Calculated properties

Mg5Ge3 (I4/mcm)
functional: r2SCAN
states at the Fermi level: 0.33 per eV per atom

cubic Pt₇Ga (Fm3̄m)
functional: r2SCAN
absorption of a small sphere in water (400 to 700 nm): 15 μm²/μm³
absorption of a small sphere in water (700 to 1350 nm): 2.7 μm²/μm³